Computed values

MgO (Fm-3m), Li on Mg's site next to Na on Mg's site, charge -1, spin 1/2, about Cs symmetry, nucleus: Mg with 6 O at 2.03 to 2.12 Å, 2.11 Å from the atom with the most spin / hybrid DFT (HSE06) (remark: HSE06, which gave the structure, may spread the hole too far; the isotropic part lacks core polarization) / ²⁵Mg principal hyperfine coupling constant of smallest magnitude 3.63 MHz / magnesium-25 hyperfine interaction along the principal axis of second-strongest coupling 5.54 MHz / ²⁵Mg principal hyperfine coupling constant of largest magnitude 5.57 MHz